- CaB3O4(OH)3 in P21/c: r2SCAN calculated band gap 6.51 eV
- PtAu2Sn2Sb2 in C2/m: r2SCAN Pt 5d PDOS at EF (states/eV/Pt atom) 0.27, Au 5d PDOS at EF (states/eV/Au atom) 0.11, Sn 5s PDOS at EF (states/eV/Sn atom) 0.086, Sn 5p PDOS at EF (states/eV/Sn atom) 0.49, Sb 5s PDOS at EF (states/eV/Sb atom) 0.078, Sb 5p PDOS at EF (states/eV/Sb atom) 0.50